Task: estimate the rigid-ion Morse (force field) result for Sr2SiO4 [I4/mmm].
Answer: bulk modulus 132 GPa

Task: estimate the DFT-PBEsol result for Mg₂SiTe₂Se₂ [Fmm2].
Answer: energy of formation -0.6 eV/atom

Q: What does DFT (LDA) give for In₂Ga₄N₄SbAs [C2]?
A: The density of states within about 0.4 eV of the Fermi level is 0.225 states/eV per atom.

Task: estimate the LMBJ result for ordered MgGeP₀.₅As₁.₅ [C2].
Answer: mean electron mass 0.17 m_e

Task: estimate the rev-vdW-DF2 result for Fe₃N₂ [I4/mmm] (-0.75% uniaxial strain along [100]) (remark: not the ground state).
Answer: net moment 0.0 μB/atom

Task: estimate the BEEF-vdW result for TaPd₆Sn [P4/mmm].
Answer: volume 16 Å³/atom

Q: What does DFT-HSE06 give for CaCdAgIn [F4̄3m]?
A: The lowest optical phonon at the zone centre (negative if imaginary) is 72.59 cm⁻¹.

Task: estimate the DFT-PBEsol result for Ga₂Al₂N₃P [Cmm2] (+1.5% biaxial strain in the (001) plane).
Answer: lowest optical phonon at the zone centre (negative if imaginary) 147.4 cm⁻¹

Task: estimate the AM05 result for BaB₂HfO₆ [R3̄c].
Answer: hole mass (harmonic mean over directions) 4.133 m_e

Task: estimate the DFT-PBEsol result for CoAuSn [I4/mmm] (remark: without LO-TO splitting).
Answer: top optical phonon 223 cm-1

Task: estimate the DFT-PBEsol result for Cd4SeSPo2 [I-4].
Answer: volume 31 Å³/atom

Task: estimate the DFT-HSE06 result for ordered Al₀.₅In₀.₅Zr₂C [P6̄m2] (remark: without LO-TO splitting).
Answer: top optical phonon 587 cm-1

Q: What does DFT-PBEsol give for ordered In₀.₂₅Ga₀.₅Al₀.₂₅Sb₀.₂₅As₀.₇₅ [Amm2]?
A: The longitudinal speed of sound in a polycrystal is 4.483 km/s, the transverse speed of sound in a polycrystal is 2.509 km/s and the elastic Debye temperature is 282.3 K.

Task: estimate the optPBE-vdW result for Te4AsP3Se2 [Cm].
Answer: energy of formation 0.1 eV/atom

Task: estimate the DFT-r2SCAN result for CsIrSe₂ [R3m].
Answer: energy of formation -0.7 eV/atom

Task: estimate the rev-vdW-DF2 result for ordered NbSi₀.₇₅Ge₀.₂₅S [I4̄2m] (remark: doubtful: it includes the strain energy of another functional's geometry).
Answer: energy of formation -0.8 eV/atom